DD-RSH-CAM with spin-orbit coupling predicts that ZnAl2Se4 (No. 74) has a theoretical minimum direct energy gap less the fundamental gap with the dielectric-dependent range-separated hybrid DD-RSH-CAM of 0.00 eV.
DD-RSH-CAM gives Si(CN2)2 (No. 224) a theoretical minimum direct energy gap less the fundamental gap with the dielectric-dependent range-separated hybrid DD-RSH-CAM of 0.00 eV.
DD-RSH-CAM with spin-orbit coupling gives SrCO3 (No. 176) a theoretical minimum direct energy gap less the fundamental gap with the dielectric-dependent range-separated hybrid DD-RSH-CAM of 0.12 eV.
DD-RSH-CAM with spin-orbit coupling predicts that Zn2SeS (No. 122) has a theoretical minimum direct energy gap less the fundamental gap with the dielectric-dependent range-separated hybrid DD-RSH-CAM of 0.00 eV.
DD-RSH-CAM gives MgAlBO4 (No. 62) a theoretical minimum direct energy gap less the fundamental gap with the dielectric-dependent range-separated hybrid DD-RSH-CAM of 0.07 eV.
DD-RSH-CAM gives S (I222) a theoretical minimum direct energy gap less the fundamental gap with the dielectric-dependent range-separated hybrid DD-RSH-CAM of 0.14 eV.
DD-RSH-CAM predicts that KCN (No. 99) has a theoretical minimum direct energy gap less the fundamental gap with the dielectric-dependent range-separated hybrid DD-RSH-CAM of 0.51 eV.
DD-RSH-CAM with spin-orbit coupling gives Ba2TiO4 (No. 139) a theoretical minimum direct energy gap less the fundamental gap with the dielectric-dependent range-separated hybrid DD-RSH-CAM of 0.11 eV.
DD-RSH-CAM predicts that Ca2SiO4 (P-3m1) has a theoretical minimum direct energy gap less the fundamental gap with the dielectric-dependent range-separated hybrid DD-RSH-CAM of 0.00 eV.
DD-RSH-CAM with spin-orbit coupling predicts that AgI (F-43m) has a theoretical minimum direct energy gap less the fundamental gap with the dielectric-dependent range-separated hybrid DD-RSH-CAM of 0.00 eV.
DD-RSH-CAM with spin-orbit coupling predicts that wurtzite ZnTe (No. 186) has a theoretical minimum direct energy gap less the fundamental gap with the dielectric-dependent range-separated hybrid DD-RSH-CAM of 0.00 eV.
DD-RSH-CAM predicts that ScAl3B4O12 (No. 5) has a theoretical minimum direct energy gap less the fundamental gap with the dielectric-dependent range-separated hybrid DD-RSH-CAM of 0.00 eV.
DD-RSH-CAM with spin-orbit coupling predicts that Sr2YBiO6 (No. 201) has a theoretical minimum direct energy gap less the fundamental gap with the dielectric-dependent range-separated hybrid DD-RSH-CAM of 0.00 eV.
DD-RSH-CAM with spin-orbit coupling gives AgPS4 (No. 2) a theoretical minimum direct energy gap less the fundamental gap with the dielectric-dependent range-separated hybrid DD-RSH-CAM of 0.36 eV.
DD-RSH-CAM with spin-orbit coupling gives Sb2Si3S6 (No. 217) a theoretical minimum direct energy gap less the fundamental gap with the dielectric-dependent range-separated hybrid DD-RSH-CAM of 0.19 eV.
DD-RSH-CAM predicts that MgS (P-43m) has a theoretical minimum direct energy gap less the fundamental gap with the dielectric-dependent range-separated hybrid DD-RSH-CAM of 0.00 eV.
DD-RSH-CAM with spin-orbit coupling predicts that GeO2 (No. 87) has a theoretical minimum direct energy gap less the fundamental gap with the dielectric-dependent range-separated hybrid DD-RSH-CAM of 0.00 eV.
DD-RSH-CAM with spin-orbit coupling gives NbO2F (P4mm) a theoretical minimum direct energy gap less the fundamental gap with the dielectric-dependent range-separated hybrid DD-RSH-CAM of 0.29 eV.
DD-RSH-CAM with spin-orbit coupling predicts that LaMoN3 (No. 161) has a theoretical minimum direct energy gap less the fundamental gap with the dielectric-dependent range-separated hybrid DD-RSH-CAM of 0.38 eV.
DD-RSH-CAM with spin-orbit coupling predicts that cubic Y2O3 has a theoretical minimum direct energy gap less the fundamental gap with the dielectric-dependent range-separated hybrid DD-RSH-CAM of 0.03 eV.
DD-RSH-CAM predicts that K2O (No. 62) has a theoretical minimum direct energy gap less the fundamental gap with the dielectric-dependent range-separated hybrid DD-RSH-CAM of 0.00 eV.
DD-RSH-CAM with spin-orbit coupling predicts that YScAl2O6 (No. 26) has a theoretical minimum direct energy gap less the fundamental gap with the dielectric-dependent range-separated hybrid DD-RSH-CAM of 0.23 eV.
DD-RSH-CAM gives BeCN2 (I-42d) a theoretical minimum direct energy gap less the fundamental gap with the dielectric-dependent range-separated hybrid DD-RSH-CAM of 0.06 eV.
DD-RSH-CAM predicts that AlPO4 (No. 65) has a theoretical minimum direct energy gap less the fundamental gap with the dielectric-dependent range-separated hybrid DD-RSH-CAM of 0.00 eV.
DD-RSH-CAM with spin-orbit coupling predicts that BaHfSe3 (No. 62) has a theoretical minimum direct energy gap less the fundamental gap with the dielectric-dependent range-separated hybrid DD-RSH-CAM of 0.00 eV.
DD-RSH-CAM with spin-orbit coupling predicts that AgInF4 (No. 166) has a theoretical minimum direct energy gap less the fundamental gap with the dielectric-dependent range-separated hybrid DD-RSH-CAM of 0.00 eV.
DD-RSH-CAM with spin-orbit coupling gives Ca5ZnO6 (C2/m) a theoretical minimum direct energy gap less the fundamental gap with the dielectric-dependent range-separated hybrid DD-RSH-CAM of 0.00 eV.